Calculated properties

the first intermediate in the aqueous cleavage of the Ge-N bond of GeF3-NHGe(OH)3 (a cluster model of the oxidised surface of a nitride of Ge) by water, 3 further explicit waters, in pure water, associative path; at this point: adduct; ωB97M-V/SMD//B3LYP-D4; Ge-N Wiberg bond order (bond to the leaving group): 0.84; intrinsic atomic orbital charge on the central Ge: 1.84 e; intrinsic atomic orbital charge on the leaving N: -1.10 e; Ge-O Wiberg bond order (new bond): 0.45
the fourth transition state in the aqueous cleavage of the Ge-N bond of GeF3-NHGe(OH)3 (a cluster model of the oxidised surface of a nitride of Ge) by OH⁻, 3 further explicit waters, etchant at 1 mol/L, associative path; at this point: 2 H transfers; ωB97M-V/SMD//B3LYP-D4; Ge-N Wiberg bond order (bond to the leaving group): 0.56; intrinsic atomic orbital charge on the central Ge: 1.77 e; intrinsic atomic orbital charge on the leaving N: -0.98 e